First-principles data

Task: estimate the r2SCAN+rVV10 result for a HgSb2(01-12) slab in P-3m1, no. 164 (remark: perhaps lowered by a distortion).
Answer: surface energy 0.5 J/m2

Task: estimate the r2SCAN, against HSE06's band edges result for the Na interstitial in InLa3O6 in Cmc21, no. 36.
Answer: defect's donor level, below the conduction-band bottom 0.75 eV, defect's acceptor level, above the valence-band top 3.71 eV and defect's deepest level, from the nearer band edge 0.75 eV

Q: What does r2SCAN+rVV10 give for Re4InC14O14I3 in C2/c, no. 15?
A: The formation energy is -0.7 eV/atom.

Q: What does r2SCAN give for PtGd2BaO5 in P4/mbm, no. 127?
A: The formation energy is -2.9 eV/atom.

Q: What does r2SCAN give for PtFe3Sb8 in P2/m, no. 10?
A: The volume is 22 Å³/atom.

Task: estimate the an estimate of Ce³⁺'s light (r2SCAN+U ΔSCF and a learned potential's force constants) result for MgY6Si2S14 in P3, no. 143.
Answer: estimated Stokes shift of Ce³⁺ 0.22 eV and estimated width of each of Ce³⁺'s two emission bands at 300 K 185 meV

Task: estimate the r2SCAN+rVV10 result for a neutral Zn vacancy in MgCdZn2Te4 in I-4.
Answer: change of the net moment by a vacancy 0.00 μB

Q: What does r2SCAN+rVV10 give for Cs2Pd2Hg in R-3m?
A: The calculated band gap is 0.0 eV.

Task: estimate the the study of doping limits (r2SCAN+rVV10, against HSE06's band edges) result for Au2SrGeSe4 in I222, no. 23.
Answer: n-type doping limit below the conduction-band bottom 0.852 eV

Task: estimate the derived from HSE06, and from the study of self-trapping (r2SCAN+rVV10, with the carrier's self-interaction removed) result for Na4OBr2 in I4/mmm, no. 139.
Answer: calculated band gap less the depth of the self-trapped hole's level 1.97 eV

Q: What does r2SCAN+rVV10 give for a GeSi2Se6(110) slab in Ibam, no. 72?
A: The surface energy is 0.1 J/m2.

Q: What does r2SCAN give for AlFeV6 in Pm-3, no. 200?
A: The net magnetic moment is 0.1 μB/atom.

Q: What does r2SCAN give for a TlTh2(312) slab in I4/mcm, no. 140?
A: The work function is 3.4 eV.

Task: estimate the HSE06 result for TbIBr2 in C2/m, no. 12 (remark: 4f levels left out).
Answer: calculated least direct gap 4.34 eV

Q: What does r2SCAN give for ZnSc2N in P63/mmc, no. 194?
A: The volume is 16 Å³/atom.

Task: estimate the r2SCAN+U result for Y2MnFeO6 in P21/c.
Answer: density 5.65 g/cm³ and energy above competing phases 20 meV/atom

Task: estimate the r2SCAN result for AlMnHo in Imma, no. 74.
Answer: bulk modulus 72 GPa

Task: estimate the r2SCAN result for AlTlSc4 in P-6m2, no. 187.
Answer: formation energy -0.4 eV/atom

Task: estimate the r2SCAN result for NiErSi3 in Cmmm, no. 65 (remark: 4f moments left out).
Answer: net magnetic moment 0.0 μB/atom

Task: estimate the r2SCAN result for Au2Co13 in P-1, no. 2.
Answer: net magnetic moment 1.7 μB/atom

Task: estimate the the study of doping limits (r2SCAN, against HSE06's band edges) result for SnZnCs2Te4 in I-42m, no. 121.
Answer: n-type doping limit below the conduction-band bottom 0.49 eV

Q: What does r2SCAN+rVV10 give for BeCd4S5 in I-4, no. 82?
A: The shear modulus is 22 GPa and the Young's modulus is 60 GPa.

Q: What does r2SCAN+rVV10 give for a Mg2SCl2(0001) slab in P-3m1, no. 164?
A: The surface energy is 0.1 J/m2.

Q: What does r2SCAN, against HSE06's band edges give for the Bi vacancy in BiLaO3 in R3c, no. 161?
A: The defect's donor level, below the conduction-band bottom is 3.22 eV and the defect's acceptor level, above the valence-band top is 1.17 eV.